DFT results

1. single Au adatom on uncoated ZrN(100), unreacted with the surface: PBEsol (remark: the same calculation in r2SCAN+rVV10 missed its lab check) energy released on adsorbing a free atom from vacuum (positive if exothermic) 3.23 eV